Calculated properties

Crystal; Space group; System; Theory; Remark; Result
In4TeSe2S; Fmm2; -1% equibiaxial strain in (001); PET-OMAD-S (machine-learned potential); -; "energy relative to the unstrained cell 1.132 meV/atom; mean in-plane stress, positive in tension -0.670 GPa"
Y2OTe2; P-6m2; uniaxially strained by +2% along [0001], zero transverse strain; SevenNet-0+D3(BJ) (machine-learned potential); -; "energy relative to the unstrained cell 4.566 meV/atom; uniaxial stress, positive in tension 2.701 GPa"
ordered Cd0.6Zn0.4S; R3m; uniaxial strain ∥ [11-20]: -2%; Stillinger-Weber (force field); -; "energy relative to the unstrained cell 3.271 meV/atom; uniaxial stress, positive in tension -2.215 GPa"
LaYO3; P3m1; uniaxial strain ∥ [1-100]: -0.75%; MACE-MPA-0 (machine-learned potential); -; "energy relative to the unstrained cell -0.090 meV/atom; uniaxial stress, positive in tension 0.180 GPa"
Sn2GeSiO8; Cmmm; uniaxial strain ∥ [010]: -1%; MACE-MPA-0+D3(BJ) (machine-learned potential); -; "energy relative to the unstrained cell 1.358 meV/atom; uniaxial stress, positive in tension -4.295 GPa"
ordered Sn0.25Ge0.75; P3m1; sheared by +4.5% between the [1-100] and [11-20] axes; r2SCAN+rVV10; -; "energy relative to the unstrained cell 6.477 meV/atom; shear stress 1.760 GPa"
CdSb; Pbca; -3% equibiaxial strain in (010), other strain components zero; PBE; doubtful; energy relative to the unstrained cell 17.12 meV/atom
Al2O3; R-3; uniaxially strained by +2% along [0001], zero transverse strain; PBEsol; -; "energy relative to the unstrained cell 3.407 meV/atom; uniaxial stress, positive in tension 6.498 GPa"
H4NF phase I; -; +0.5% equibiaxial strain in (0001); r2SCAN; -; "energy relative to the unstrained cell 0.050 meV/atom; mean in-plane stress, positive in tension 0.160 GPa"
ZrTi5N4O6; Cm; -0.5% equibiaxial strain in (001); MACE-MPA-0+D3(BJ) (machine-learned potential); -; "energy relative to the unstrained cell 0.655 meV/atom; mean in-plane stress, positive in tension -1.755 GPa"
GeSiO4; C2; +3% uniaxial strain along [001]; PBEsol; -; "energy relative to the unstrained cell 0.581 meV/atom; uniaxial stress, positive in tension 0.439 GPa"
VZn3; Pm-3m; -4.5% biaxial strain in the (001) plane; SevenNet-0 (machine-learned potential); -; "energy relative to the unstrained cell 25.27 meV/atom; mean in-plane stress, positive in tension -7.092 GPa"
TaNb3AsP3; Cm; +3% biaxial strain in the (001) plane, other dimensions held; PBEsol; -; "energy relative to the unstrained cell 36.86 meV/atom; mean in-plane stress, positive in tension 11.81 GPa"
ordered W0.25Mo0.75Ru3; Pmm2; uniaxially strained by -3% along [001], zero transverse strain; PBEsol; doubtful; energy relative to the unstrained cell 23.64 meV/atom
Ba4ScSbTa2O12; P4/mmm; -2% uniaxial strain along [110]; SevenNet-0 (machine-learned potential); -; "energy relative to the unstrained cell 4.164 meV/atom; uniaxial stress, positive in tension -4.540 GPa"
Ba2ZrTiO6; Fm-3m; uniaxial strain ∥ [111]: -1.5%; CHGNet 0.3.0 (machine-learned potential); -; "energy relative to the unstrained cell 1.839 meV/atom; uniaxial stress, positive in tension -2.727 GPa"
BeGeS3; R3m; -0.8% equibiaxial strain in (0001); PBE+D3(BJ); -; "energy relative to the unstrained cell 1.968 meV/atom; mean in-plane stress, positive in tension -2.034 GPa"
ReRu; P3m1; -1.5% biaxial strain in the (0001) plane; PET-OMat-S (machine-learned potential); -; "energy relative to the unstrained cell 11.79 meV/atom; mean in-plane stress, positive in tension -9.525 GPa"
ordered Ge1.5Sn1.5N4; Pm; uniaxial strain ∥ [001]: +2%; PBE; -; "energy relative to the unstrained cell 1.681 meV/atom; uniaxial stress, positive in tension 2.103 GPa"
ordered W0.5Mo0.5; Cmmm; -1.5% equibiaxial strain in (010); EAM (force field); -; "energy relative to the unstrained cell 11.97 meV/atom; mean in-plane stress, positive in tension -8.249 GPa"
Sc2O3; R-3c; uniaxial strain ∥ [0001]: -2%; CHGNet 0.3.0 (machine-learned potential); -; "energy relative to the unstrained cell 2.386 meV/atom; uniaxial stress, positive in tension -3.027 GPa"
Ba3ZrTi2O9; Pmm2; +3.38% shear strain between [010] and [100]; PBE; doubtful: the cell may not be fully relaxed; "energy relative to the unstrained cell 5.073 meV/atom; shear stress 3.428 GPa"
ordered Ge0.5Sn0.5Se2; -; atomically thin sheet, under an in-plane biaxial strain of +3.2%; SevenNet-l3i5+D3(BJ) (machine-learned potential); -; "energy relative to the unstrained cell 17.71 meV/atom; mean in-plane stress, positive in tension 2.008 N/m"
SnMgGe2N4; Cm; +2.4% equibiaxial strain in (001), other strain components zero; PBEsol; -; "energy relative to the unstrained cell 10.80 meV/atom; mean in-plane stress, positive in tension 5.334 GPa"
PbSiCl6; P312; sheared by +0.75% between the [11-20] and [0001] axes; PBEsol+D3; -; "energy relative to the unstrained cell 0.007 meV/atom; shear stress 0.010 GPa"
Sn; Fm-3m; uniaxially strained by +2.4% along [111], zero transverse strain; GFN1-xTB (tight binding); -; "energy relative to the unstrained cell 12.86 meV/atom; uniaxial stress, positive in tension 8.179 GPa"
rutile (TiO2); -; +3% equibiaxial strain in (100), other strain components zero; PBE; -; "energy relative to the unstrained cell 28.99 meV/atom; mean in-plane stress, positive in tension 13.67 GPa"
wurtzite GaAs; -; -1.2% equibiaxial strain in (0001); PBE; -; "energy relative to the unstrained cell 3.286 meV/atom; mean in-plane stress, positive in tension -1.894 GPa"
LiNbO3-type MnSnO3; -; +2% equibiaxial strain in (0001); SevenNet-l3i5 (machine-learned potential); -; "energy relative to the unstrained cell 8.297 meV/atom; mean in-plane stress, positive in tension 5.378 GPa"
TiNiGe2; Pmn2_1; uniaxial strain ∥ [100]: -1.5%; SevenNet-0 (machine-learned potential); doubtful: it relaxed to a cell whose proportions differ from the given one's by over 8%; "energy relative to the unstrained cell 0.878 meV/atom; uniaxial stress, positive in tension -1.280 GPa"
In3AlGa2P3As3; P31m; -1% equibiaxial strain in (0001); PBE; -; "energy relative to the unstrained cell 2.062 meV/atom; mean in-plane stress, positive in tension -1.338 GPa"
Bi7Sb; R3m; uniaxial strain ∥ [0001]: +2%; r2SCAN; -; "energy relative to the unstrained cell 0.887 meV/atom; uniaxial stress, positive in tension 0.394 GPa"